Computed values

r²SCAN run on O vacancy with added N near the interface of monoclinic HfO2(001) on amorphous SiO2, at a depth of 0.2 Å in monoclinic HfO2 from interface 1 (remark: one site in one model; a lower electronic state wasn't relaxed; includes a wider rearrangement of the stack; the same calculation in HSE06 missed its lab check) finished: trap energy above the monoclinic HfO2 valence band, +3/+2 transition = 0.57 eV